PET-OMAD-S (machine-learned potential) gives IrPtB4 in Pmm2 an enthalpy of mixing ΔH_mix from the Pmmn end members IrB2 and PtB2 of 11.32 meV atom⁻¹.